* Cr4K4Te7Se [No. 160]: DFT-HSE06 largest atomic moment 3.48 μB, magnetisation 0.31 T
* Nb8Fe15Ru [R-3m]: DFT-PBEsol (remark: the magnetic order is undecided) largest atomic moment 1.39 μB, magnetisation 0.00 T, size of the spin polarisation at Fermi level 0.00 %, lead of parallel spins over the best other order -4 meV per magnetic atom